Simulation summary

- TiZrPTe2, Te_P[0] defect in a sheet, relative to the pure elements, supercell of 35 atoms: GGA-PBEsol energy of formation 1.3 eV